First-principles data

| Compound | Symmetry | Theory | Result |
|---|---|---|---|
| BaCuCoF$_6$ | C2, #5 | r²SCAN+U shifted to the HSE06 gap | n at 589 nm along the indicatrix axis 34° from the crystallographic c axis 1.48; RI at 589 nm (vibration direction 37° from a) 1.51; refractive index for 589 nm light polarised parallel to the b-axis 1.52 |
| niobium oxide trifluoride (NbOF$_3$) | P$\bar{4}$2$_1$m, #113 | r²SCAN+rVV10 | calculated direct band gap 4.50 eV |
| YCoSi3 | I4mm | r2SCAN | mean atomic volume 15.5 Å3/atom |
| RbTlZnBr$_4$ | P2$_1$/m, #11 | r²SCAN+rVV10 | electron density-of-states effective mass 0.87 m_0; effective conduction band density of states (300 K) 2e+19 cm^-3; splitting between the lowest and second-lowest conduction bands 0.55 eV; effective mass of holes 2.3 m_0; valence band DOS mass 6.3 m_0; effective valence band density of states (300 K) 4e+20 cm^-3 |
| Cs2HfS3 | Cmcm | HSE06 | calculated bandgap energy 2.93 eV |
| La4Ni3O10 | Cmce | r²SCAN+U | ε$_2$^inter(3 eV) 1.1; ε$_2$^inter(5 eV) 1.4 |
| Mn$_5$Al | Cmmm, #65 | r2SCAN | maximum sphere-projected spin moment 3.82 μB |
| SeI$_2$Cl | P1, #1 | r²SCAN+rVV10 | per-atom electron population of the occupied Se(4p) states 3.8; per-atom electron population of the occupied I(5p) states 4.9; I 5p-band center vs. VBM (occupied states) -1.85 eV; per-atom electron population of the occupied Cl(3p) states 5.3; Cl 3p-band center vs. VBM (occupied states) -2.62 eV |
| CaIr$_2$Si | I4$_1$/amd, #141 | r2SCAN | net spin magnetic moment including spin–orbit interaction 0.10 μB per formula unit |
| CaGe2 | P-3m1 | r2SCAN | average Bader charge of Ca 1.38 e; average Bader charge of Ge -0.69 e |
| CrTh$_2$N$_3$ | Immm, #71 | r2SCAN | formation enthalpy -1.61 eV/atom |
| Cs2CeAcSe4 | P2/m | HSE06 | calculated direct band gap 3.04 eV |